Calculated properties

C14 NbCo2 [#194], tantalum-for-niobium substitution, 1 in 12 by r2SCAN+rVV10 (remark: doubtful: it includes the strain energy of another functional's geometry) → substitutional energy -0.09 eV
Y3Rh2NiIn3(10-10) surface [#189], 19.3 Å film by r2SCAN meta-GGA → average nearest-neighbor distance 2.779 Å, vertical distance between the film's topmost and bottommost nuclei 17.80 Å, shortest interatomic distance 2.654 Å
CsRb2Au3As2 [#166] by r2SCAN+D3(BJ) → orientationally averaged effective hole mass (harmonic average) 0.631 m_e
NaLuRuH6 [#216], neutral vacancy on the sodium sublattice, 36-atom cell by HSE06 hybrid DFT → computed largest energy gap near the Fermi level 3.086 eV, computed ε(lowest unoccupied) − ε(highest occupied) 0.000 eV, net spin magnetization integrated over the cell 1 μ_B, largest single-site spin moment (m_max) 0.220 μ_B
Sc6SbAs3S2 [P-1], W substituting for Sc (next to 3 As, 2 S and 1 Sb), 1 in 18 by HSE06 hybrid DFT → substitutional energy 4.86 eV
CsEuS2(11-20) surface [#166], 8.3 Å film by r2SCAN meta-GGA → E_surf 0.51 J/m^2
Ca2LaAg2Al7 [R-3m] by r2SCAN meta-GGA → cell volume per atom 20.5 Å3/atom
Zr3NiAuCuAl3 [#143], neutral vacancy on the aluminum sublattice, 27-atom cell, from the pure elements by HSE06 hybrid DFT (remark: doubtful: it includes the strain energy of another functional's geometry) → formation energy 3.25 eV
ZrNi5Al4(110) surface [#123], 4.1 Å film by r2SCAN meta-GGA (remark: doubtful) → DOS within ~0.2 eV of EF 0.578 states/eV per atom
Sr4Te3Se5 [#1] by rev-vdW-DF2 (remark: doubtful: it includes the strain energy of another functional's geometry) → formation energy referenced to the C2/c phases of SrSe2 and SrTe2 -1.619 meV per atom
CaF2-type NiSi2, scandium-for-nickel substitution, 1 in 8 by DFT (PBEsol) → substitutional energy 2.52 eV
Rb5AuO2Te [#123] by r2SCAN meta-GGA (remark: doubtful) → orientationally averaged effective hole mass (harmonic average) 2.216 m_e
Ru3PtNi2(100) surface [#51], 3.7 Å film by HSE06 hybrid DFT (remark: doubtful) → DOS within ~0.2 eV of EF 0.778 states/eV per atom
HfNbWC3 [#156], scandium-for-hafnium substitution, 1 in 4 by r2SCAN meta-GGA (remark: doubtful: the cells may differ in a second way, such as a distortion that only some of them made, so their differences needn't come from the stated change) → substitutional energy -0.30 eV
KAuCl2 [#12] by WC (remark: doubtful: it includes the strain energy of another functional's geometry) → ΔHf -1.06 eV/atom
CaMgZn2Se4 [#38] by HSE06 hybrid DFT → cell volume per atom 28.1 Å3/atom
HCuOF [P21/c], Ag substituting for Cu, 1 in 8 by HSE06 hybrid DFT → computed largest energy gap near the Fermi level 2.581 eV, computed ε(lowest unoccupied) − ε(highest occupied) 2.581 eV, net spin magnetization integrated over the cell 0.000 μ_B, largest single-site spin moment (m_max) 0.799 μ_B
Hf3ZrS7Se [#6], platinum-for-hafnium substitution (site 2 of 3), 1 in 6 by r2SCAN+D3(BJ) → a 6.290 Å, unit-cell parameter b 3.633 Å, lattice parameter c 11.79 Å, average bond length at the dopant site (6 nearest neighbors) 2.441 Å, volumetric strain based on volume per atom -1.836 %
La6GaSb2(10-10) surface [#189], 7.4 Å film by DFT (PBEsol) → E_vac − EF 2.83 eV
W4STe7 [Pm], neutral S-on-Te antisite (site 5 of 7), 24-atom cell by HSE06 hybrid DFT → computed largest energy gap near the Fermi level 1.031 eV, computed ε(lowest unoccupied) − ε(highest occupied) 1.031 eV
TaMoSi2C4(11-20) surface [#156], 7.8 Å film by DFT (PBEsol) → DOS within ~0.2 eV of EF 0.373 states/eV per atom
TiCl3 [#15] by HISS (remark: doubtful) → computed largest energy gap near the Fermi level 3.259 eV
Pt4NiCuAl9 [#1], neutral vacancy on the platinum sublattice (site 4 of 4), 45-atom cell, from the pure elements by HSE06 hybrid DFT (remark: doubtful: it includes the strain energy of another functional's geometry) → formation energy 3.67 eV
Ti3In2Se6 [#12] by DFT (PBEsol) → ΔHf -0.93 eV/atom
MnSe [P63mc], (10-10) surface, 10.8 Å film by HSE06 hybrid DFT (remark: not the ground state) → average nearest-neighbor distance 2.518 Å, vertical distance between the film's topmost and bottommost nuclei 8.885 Å, shortest interatomic distance 2.444 Å
Rb2PdF3Cl(110) surface [#38], 8.9 Å film by HSE06 hybrid DFT → E_surf 0.21 J/m^2
SrAg3Ga2 [C2/m], (100) surface, 14.8 Å film by r2SCAN meta-GGA → DOS within ~0.2 eV of EF 0.387 states/eV per atom
TaSe3 [#11] by DFT-LDA → DOS within ~0.4 eV of EF 0.203 states/eV per atom
Ba2LaTaO6 [#12], arsenic-for-oxygen substitution (4-fold site), 1 in 24 by r2SCAN meta-GGA → net spin magnetization integrated over the cell 1 μ_B, largest single-site spin moment (m_max) 0.415 μ_B
Sc2SiSe(001) surface [#63], 5.6 Å film by DFT-LDA → E_vac − EF 3.67 eV
MnCoO4(110) surface [#74], 6.0 Å film by r2SCAN meta-GGA → E_surf 1.19 J/m^2
La3Sb2S [#164], neutral vacancy on the sulfur sublattice, 24-atom cell by SCAN → DOS within ~0.4 eV of EF 0.440 states/eV per atom